Task: estimate the LDA result for a neutral P interstitial in GaAl2N2P (P3m1) (24-atom cell, from the pure elements) (remark: doubtful: it includes the strain energy of another functional's geometry).
Answer: E_form 3.3 eV

Q: What does PET-OMat-S (machine-learned potential) give for a neutral Co-on-Nb antisite in TaNbCo4 (P-6m2) (36-atom cell, from the pure elements)?
A: The E_form is 0.4 eV.

Q: What does r2SCAN give for neutral V_O (site 1 of 6) in Al4GeSiO10 (Amm2, no. 38) (48 atoms per supercell, pure elements as reference)?
A: The E_form is 6.3 eV.

Task: estimate the PBEsol result for a neutral Ru-on-As antisite in ThCr2Si2-type BaRu2As2 (I4/mmm) (25-atom cell, from the pure elements).
Answer: E_form 4.3 eV

Task: estimate the mBEEF result for neutral V_Mg in MgCd2ZnSe4 (P-42m, no. 111) (32 atoms per supercell, pure elements as reference) (remark: doubtful: it includes the strain energy of another functional's geometry).
Answer: E_form 5.3 eV

Task: estimate the r²SCAN+SOC result for neutral V_Zr in ScHf2ZrN4 (P2/m, no. 10) (32 atoms per supercell, pure elements as reference) (remark: doubtful: it includes the strain energy of another functional's geometry).
Answer: E_form 2.5 eV

Q: What does r²SCAN+SOC give for neutral Ru_Ti in Ti2RuB2 (P4/mbm, no. 127) (30 atoms per supercell, pure elements as reference)?
A: The E_form is 2.4 eV.

Task: estimate the SevenNet-0 (machine-learned potential) result for neutral Pt_B in BaSrPt8B2 (P6/mmm, no. 191) (36 atoms per supercell, pure elements as reference).
Answer: E_form 2.9 eV

Q: What does HSE06 give for neutral Ni_Se in NiSe2V2O10 (P-1, no. 2) (30 atoms per supercell, pure elements as reference) (remark: doubtful: it includes the strain energy of another functional's geometry)?
A: The E_form is 2.3 eV.

Task: estimate the SevenNet-0+D3(BJ) (machine-learned potential) result for neutral Li_i in Sn5Ge10Si (P3m1, no. 156) (48 atoms per supercell, pure elements as reference).
Answer: E_form -1.0 eV

Q: What does PET-MAD-S 1.6 (machine-learned potential) give for neutral Al_Ba (14-fold site) in Ba5Al6 (P-6m2, no. 187) (in the aluminum-rich limit, using a cell of 33 atoms)?
A: The E_form is 1.0 eV.

Task: estimate the r2SCAN result for neutral C_i in ZnIr2Sn2 (P-3m1, no. 164) (30 atoms per supercell, pure elements as reference) (remark: doubtful).
Answer: E_form 2.8 eV

Q: What does HSE06 give for neutral V_Mg in MgB2C2 (Pnnm, no. 58) (60 atoms per supercell, pure elements as reference) (remark: doubtful: it includes the strain energy of another functional's geometry)?
A: The E_form is 3.6 eV.

Q: What does MS-PBEl give for neutral Vac_Pd in V6PdAl (Pm-3, no. 200) (32 atoms per supercell, pure elements as reference) (remark: doubtful: it includes the strain energy of another functional's geometry)?
A: The E_form is 4.0 eV.

Q: What does r²SCAN+SOC give for a neutral Ir vacancy in CaIr4Si2 (P42/mnm) (28-atom cell, from the pure elements)?
A: The E_form is 1.8 eV.

Task: estimate the SevenNet-0 (machine-learned potential) result for neutral Tl_Cs in CsMgTlF4 (I4mm, no. 107) (35 atoms per supercell, pure elements as reference).
Answer: E_form 1.9 eV

Task: estimate the PBEsol result for neutral V_Zr in Zr6BI12 (R-3, no. 148) (38 atoms per supercell, pure elements as reference).
Answer: E_form 3.2 eV

Q: What does HSE06 give for neutral N_i in HfZr5C5 (P-1, no. 2) (33 atoms per supercell, pure elements as reference) (remark: doubtful: it includes the strain energy of another functional's geometry)?
A: The E_form is -4.4 eV.

Task: estimate the HSE06 result for a neutral Br vacancy (site 1 of 2) in FrNbOBr4 (C2) (35-atom cell, from the pure elements) (remark: doubtful: it includes the strain energy of another functional's geometry).
Answer: E_form 1.9 eV

Task: estimate the r2SCAN result for neutral V_Se (4-fold site) in GeSe (germanium selenide) (Cm, no. 8) (in the germanium-rich limit, using a cell of 30 atoms).
Answer: E_form 1.6 eV

Task: estimate the PET-OMAD-S (machine-learned potential) result for a neutral B interstitial in La2GaSb4 (P-4m2) (28-atom cell, from the pure elements) (remark: doubtful: it relaxed to a cell whose proportions differ from the given one's by over 8%).
Answer: E_form 2.1 eV

Task: estimate the r²SCAN+D3(BJ) result for a neutral Hf-on-Sc antisite in ScHfCu (I4mm) (27-atom cell, from the pure elements).
Answer: E_form -0.2 eV

Q: What does r²SCAN+D3(BJ) give for neutral P_Ge in Ti4GeC2P (P-6m2, no. 187) (32 atoms per supercell, pure elements as reference)?
A: The E_form is -0.4 eV.

Q: What does SCAN give for neutral O_i in ScAl5N6 (P31m, no. 157) (36 atoms per supercell, pure elements as reference) (remark: doubtful: it includes the strain energy of another functional's geometry)?
A: The E_form is 0.7 eV.

Task: estimate the r2SCAN result for neutral V_Fe (site 3 of 3) in ScFe3 (R-3m, no. 166) (in the iron-rich limit, using a cell of 36 atoms) (remark: doubtful).
Answer: E_form 2.1 eV

Q: What does HSE06+D3(BJ) give for a neutral Te vacancy in TeSe2 (C2) (24-atom cell, Te-rich) (remark: doubtful: it includes the strain energy of another functional's geometry)?
A: The E_form is 2.1 eV.

Task: estimate the PBEsol result for neutral Zr_Ti in ZrTiSi (P4/nmm, no. 129) (24 atoms per supercell, pure elements as reference).
Answer: E_form 0.4 eV

Task: estimate the PBEsol result for neutral V_S (site 2 of 2) in MgZnS2 (Pna21, no. 33) (32 atoms per supercell, pure elements as reference).
Answer: E_form 3.9 eV

Q: What does HSE06 give for neutral V_Fe in ScFe2CP (Cmcm, no. 63) (30 atoms per supercell, pure elements as reference) (remark: doubtful: it includes the strain energy of another functional's geometry)?
A: The E_form is 1.1 eV.

Task: estimate the PBEsol result for neutral H_i in TaMoCo5Al (Amm2, no. 38) (32 atoms per supercell, pure elements as reference).
Answer: E_form 0.0 eV

Q: What does PBEsol+D3(BJ) give for neutral V_Bi in In2BiSbTe4 (P2/m, no. 10) (32 atoms per supercell, pure elements as reference) (remark: doubtful: it includes the strain energy of another functional's geometry)?
A: The E_form is 1.1 eV.

Task: estimate the HSE06 result for neutral Ir_Al in Y3IrAl3SnGe (P3, no. 143) (27 atoms per supercell, pure elements as reference) (remark: doubtful: it includes the strain energy of another functional's geometry).
Answer: E_form 0.2 eV